Computed values

amorphous HfO₂ bearing 6.7 fluorine atoms per square nanometer, F atom (bonded to W, and to Hf of the surface; one of 3 alike) of intact adsorbed WF6, coverage 0.84 per nm² by r2SCAN on r2SCAN+rVV10 geometries (remark: one small patch, and a learned potential made the glass; the surface is metastable, as it has a lower form; a bond of the surface opens) → Bader charge of F (ground state) -0.71 e, Bader charge of F (with the core hole, counting its charge) -0.01 e, adsorbate's gain of Bader electrons with the core hole (which overstates the charge transfer) 0.20, range of the initial-state F 1s shifts over the like atoms (highest less lowest) 0.29 eV
(0001)-oriented β-Si₃N₄ with surface concentrations of 6.0 × 10¹⁴ OH/cm² and 6.0 × 10¹⁴ NH/cm², F atom (bonded to Mo; accepting 2 H bonds from N) of intact adsorbed MoF6, coverage 0.67 per nm² by r2SCAN on r2SCAN+rVV10 geometries (remark: the surface is metastable, as it has a lower form; a bond of the surface opens) → Bader charge of F (ground state) -0.66 e
bare anatase TiO2(101), F atom (bonded to Si, and to Ti of the surface; one of 2 alike) of intact adsorbed SiF4, coverage 0.86 per nm² by r2SCAN on r2SCAN+rVV10 geometries (remark: at best metastable, as a reacted form is lower) → Bader charge of F (ground state) -0.81 e, Bader charge of F (with the core hole, counting its charge) -0.03 e, adsorbate's gain of Bader electrons with the core hole (which overstates the charge transfer) 0.17
(111) face of silicon in which each topmost atom carries one CH₃, F atom (in CF2; bonded to C; one of 2 alike) of reacted CF2 (turned into C2H3F2 (with CH3 from the slab, on Si)), coverage 0.87 per nm² by r2SCAN on r2SCAN+rVV10 geometries (remark: other products may be lower) → Bader charge of F (ground state) -0.68 e, Bader charge of F (with the core hole, counting its charge) 0.03 e, adsorbate's gain of Bader electrons with the core hole (which overstates the charge transfer) 0.46